compound	case	method	remark	result
bare cubic TaN(100), distorted	surface Ta atom (bonded to 5 N, and to O and N of the adsorbate; 0.2 Å below the adsorbate-free surface's top heavy atom) beside intact adsorbed N2O, coverage 0.65 per nm²	r2SCAN+rVV10	the thin slab distorts; the surface is metastable, as it has a lower form; at best metastable, as a reacted form is lower	Ta-N bond length (min) 2.21 Å; maximum bond distance r_max(Ta–N) 2.42 Å; Ta–O(ads) bond length 1.97 Å; Ta–N(ads) bond length 2.05 Å
amorphous Al₂O₃ bearing 7.2 OH groups per square nanometer	Ta atom (in C10H31N5Ta; bonded to 5 N, and to O of the surface) of reacted Ta(NMe2)5 (turned into C10H31N5Ta (with H from the slab, on O)), adsorbate coverage of 0.45 per nm²	r2SCAN+rVV10	one small patch, and a learned potential made the glass; the surface is metastable, as it has a lower form; other products may be lower	Ta-N bond length (min) 2.01 Å; maximum bond distance r_max(Ta–N) 2.32 Å; d(Ta–O_surf) 2.19 Å; z coordinate relative to the highest non-hydrogen atom of the slab without adsorbate 1.6 Å